Simulation summary

With PBEsol, we obtain for GaB3N4 (space group P-43m) a hole conductivity effective mass (directional harmonic mean) of 0.681 mₑ, an isotropic shear modulus μ (Hill approximation) of 239.9 GPa, a polycrystalline Young's modulus (Hill) of 574.3 GPa, a highest Γ-point phonon frequency of the simulation cell of 1012 1/cm, an alloy formation enthalpy from the F-43m parent compounds BN and GaN of 327.6 meV atom⁻¹ and a Poisson's ratio ν_H in the Hill approximation of 0.197.
With LDA, we obtain for VPt (space group P4/mmm) (+3% biaxial strain in the (100) plane) a DOS near E_F (about ±0.2 eV) of 0.743 states/eV per atom, a mean magnitude of the group velocity on the Fermi surface of 4.458 10⁵ m/s, a strain energy per atom of 46.41 meV atom⁻¹ and a mean biaxial stress (tension positive) of 17.42 GPa.